First-principles data

Crystal	Symmetry	System	Method	Remark	ΔE_sub [eV]
trigonal HfSeS	P3m1	Hf-site Al (Al_Hf) (site 1 of 2), 1 in 8	r2SCAN+D3(BJ)	-	3.26
trigonal Pt₂CuAl₂	P3m1	Pt-site Ru (Ru_Pt) (next to 5 Al, 3 Cu and 3 Pt), 1 in 12	MACE-MPA-0 (machine-learned potential)	-	1.43
rhombohedral GeBi₂Te₄	R3̄m	Bi-site Pb (Pb_Bi), 1 in 8	DFT (LDA)	doubtful: it includes the strain energy of another functional's geometry	0.03
tetragonal ordered Ge₀.₅Si₀.₅O₂	P4̄2₁m	Ge-site Ga (Ga_Ge), 1 in 4	DFT (r2SCAN)	-	1.25